## rhombohedral Pr₂CCl₂ [No. 166]
r²SCAN+rVV10 results
remark: 4f levels left out
computed band gap: 0.78 eV

## orthorhombic YSi₂ [No. 63]
r2SCAN meta-GGA results
computed band gap: 0.00 eV
lab value: YSi2 (phase not stated): band gap = 0 eV (metallic, no gap)

## tetragonal Tl₂TeO₄ [No. 135]
r2SCAN meta-GGA results
formation energy: -0.95 eV per atom

## orthorhombic Rb₂CuTaTe₂Se₂ [No. 43]
r²SCAN+rVV10, harmonic results
lowest optical phonon at Γ (negative if imaginary) by r2SCAN: 12 cm⁻¹
highest phonon at Γ without the LO shift by r2SCAN: 288 cm⁻¹
lowest phonon among the waves that double the cell (negative if imaginary) by r2SCAN: 6 cm⁻¹
most imaginary phonon (negative, or 0 if there is none) by r2SCAN: 0 cm⁻¹
top of the phonon spectrum by r2SCAN: 291 cm⁻¹
mean phonon frequency by r2SCAN: 111 cm⁻¹

## triclinic LaBi₁₀AuTa₄O₂₈(110) surface [No. 1]
r2SCAN meta-GGA results
remark: perhaps lowered by a distortion
surface energy: 0.67 J/m²

## cubic Hf₃PdAl₂ [No. 227]
r2SCAN meta-GGA results
density: 10.52 g/cm³
energy above competing phases: 15 meV/atom
cohesive energy: 5.62 eV/atom
states at Fermi level: 0.95 per eV per atom

## Fe4CoZn4 [I4/mmm]
r2SCAN meta-GGA results
computed band gap: 0.00 eV

## orthorhombic BaClF [No. 62]
HSE06 hybrid DFT results
computed band gap: 7.18 eV